Simulation summary

## PbO in P213
r²SCAN+rVV10 results
theoretical density: 9.76 g/cm3
energy relative to competing phases: 52 meV atom⁻¹
cohesive energy: 4.19 eV/atom
experiment: PbO (litharge, P4/nmm): density = 9.14 g/cm³; PbO (phase not stated): cohesive energy = 661.5 kJ/mol (standard enthalpy of atomisation at 298 K)

## ScAlB4 in Pbam
r²SCAN, from the optical spectrum results
ħω_p (Drude): 4.10 eV

## K4HgP2 in No. 166
r²SCAN+rVV10 with independent particles and r²SCAN+rVV10's gap results
high-frequency dielectric constant ε∞ in the independent-particle approximation: 5.64
polarization anisotropy of the absorption onset: 0.08 eV

## LuOsC in No. 123
r²SCAN+rVV10, from the Fermi surface results
mean free-carrier plasma frequency ωpl: 6.39 eV

## Sr2PbO3 in No. 71
r²SCAN+rVV10 results
net magnetic moment μ: 0.00 Bohr magnetons per atom

## LuCo3B2 in P6/mmm
DFT-PBEsol results
net magnetic moment μ: 0.00 Bohr magnetons per atom

## zeta-Nb4C3
r²SCAN+rVV10 results
heat of formation: -0.67 eV/atom

## K2NaGaP2 in Ibam, gap: HSE06, wavelength: 589, thickness: 500
r²SCAN with independent particles and HSE06's gap, at 589 nm results
n at 589 nm (for ħω < direct Eg): 2.81
double refraction at 589 nm (if that is longer than the direct-gap wavelength): 0.182

## ZnCrF8 in R-3
r²SCAN+rVV10 results
volume per atom: 11.7 Å³ per atom

## Tl2MoO4 in Fddd
DFT (r2SCAN) results
electron effective mass for density of states calculations: 1.06 m0
electron effective mass in the lightest direction: 0.33 m0
m*e along the heaviest axis: 1.68 m0
CB to CB+1 separation ΔE at the CBM k-point: 0.22 eV
hole density-of-states effective mass: 2.55 m0
smallest principal effective mass of holes: 0.50 m0

## LiLuTl6 in No. 225
DFT (r2SCAN) results
volume per atom: 26.1 Å³ per atom

## RbZnScTe3 in Cmcm
r²SCAN+rVV10 results
electron effective mass: 0.79 m0

## Ba2Sr2PdO5 in No. 71
DFT (r2SCAN) results
volume per atom: 17.6 Å³ per atom

## YCo2B2C in No. 139
DFT-PBEsol results
calculated band-gap energy: 0.00 eV

## Ti2GaN in P63/mmc
DFT (r2SCAN) results
√⟨v_F²⟩: 4.21 10⁵ m/s
intermediate-to-minimum plasma frequency ratio: 1.0

## CsNb(PO4)2 in No. 15
DFT (r2SCAN) results
theoretical density: 3.39 g/cm3
energy relative to competing phases: -23 meV atom⁻¹
cohesive energy: 5.67 eV/atom